Simulation summary

Task: estimate the r²SCAN result for CoSc3Sb2 (space group #62).
Answer: density of states at the Fermi level with spin-orbit coupling 0.45 per eV per atom

Task: estimate the r²SCAN result for SnRuZr (space group #189).
Answer: density of states at the Fermi level with spin-orbit coupling 0.34 per eV per atom

Task: estimate the r2SCAN+rVV10 result for VCoTe2 (space group #64).
Answer: density of states at the Fermi level with spin-orbit coupling 0.37 per eV per atom

Q: What does r²SCAN give for Ir2CrW (space group #25)?
A: The density of states at the Fermi level with spin-orbit coupling is 0.49 per eV per atom and the cohesive energy E_c including the spin-orbit interaction is 6.25 eV/atom.

Q: What does r²SCAN give for Ga2Pt3Mg2 (space group #166)?
A: The density of states at the Fermi level with spin-orbit coupling is 0.21 per eV per atom.

Task: estimate the r2SCAN+rVV10 result for CaLaBi6 (space group P4/mmm).
Answer: density of states at the Fermi level with spin-orbit coupling 0.60 per eV per atom

Task: estimate the r2SCAN+rVV10 result for V4AgTe8 (space group #166).
Answer: density of states at the Fermi level with spin-orbit coupling 0.39 per eV per atom

Task: estimate the r²SCAN result for AgIrCl2F4 (space group C2/m).
Answer: density of states at the Fermi level with spin-orbit coupling 0.37 per eV per atom

Q: What does r²SCAN give for Ga3Pd12W (space group #123)?
A: The density of states at the Fermi level with spin-orbit coupling is 0.49 per eV per atom.

Task: estimate the r²SCAN result for TlPtFr (space group #12).
Answer: density of states at the Fermi level with spin-orbit coupling 0.50 per eV per atom

Q: What does r²SCAN give for BiSc4Sb2As (space group #10)?
A: The density of states at the Fermi level with spin-orbit coupling is 0.14 per eV per atom.

Task: estimate the r²SCAN result for CaIrIn5 (space group P4/mmm).
Answer: density of states at the Fermi level with spin-orbit coupling 0.34 per eV per atom

Q: What does r²SCAN give for Pd12Cu6Bi (space group R-3)?
A: The density of states at the Fermi level with spin-orbit coupling is 0.62 per eV per atom.

Task: estimate the r²SCAN result for TaTi2Sb (space group #40).
Answer: density of states at the Fermi level with spin-orbit coupling 0.85 per eV per atom

Q: What does r2SCAN+U give for MnPbLiCl6 (space group #163)?
A: The density of states at the Fermi level with spin-orbit coupling is 0.37 per eV per atom.

Task: estimate the r²SCAN result for Au3La2Sb (space group #69).
Answer: density of states at the Fermi level with spin-orbit coupling 0.33 per eV per atom

Q: What does r²SCAN give for CrW2V3 (space group #65)?
A: The density of states at the Fermi level with spin-orbit coupling is 0.80 per eV per atom and the cohesive energy E_c including the spin-orbit interaction is 5.44 eV/atom.

Task: estimate the r²SCAN result for In3IrRh2Y3 (space group #189).
Answer: density of states at the Fermi level with spin-orbit coupling 0.61 per eV per atom

Q: What does r²SCAN give for Ir2MnY2 (space group #71)?
A: The density of states at the Fermi level with spin-orbit coupling is 0.59 per eV per atom and the cohesive energy E_c including the spin-orbit interaction is 5.62 eV/atom.

Q: What does r²SCAN give for Hf2CrFe3 (space group R-3m)?
A: The density of states at the Fermi level with spin-orbit coupling is 0.79 per eV per atom and the cohesive energy E_c including the spin-orbit interaction is 4.99 eV/atom.

Task: estimate the r²SCAN result for Al5CuPtLa (space group #44).
Answer: density of states at the Fermi level with spin-orbit coupling 0.31 per eV per atom and cohesive energy E_c including the spin-orbit interaction 4.55 eV/atom

Q: What does r2SCAN+rVV10 give for Cs3Pu2Br5Cl2 (space group I4/mmm)?
A: The density of states at the Fermi level with spin-orbit coupling is 1.47 per eV per atom.

Q: What does r2SCAN+rVV10 give for BiY2 (space group #129)?
A: The density of states at the Fermi level with spin-orbit coupling is 0.62 per eV per atom.

Q: What does r²SCAN give for Al6PtNi5 (space group #65)?
A: The density of states at the Fermi level with spin-orbit coupling is 0.38 per eV per atom and the cohesive energy E_c including the spin-orbit interaction is 4.85 eV/atom.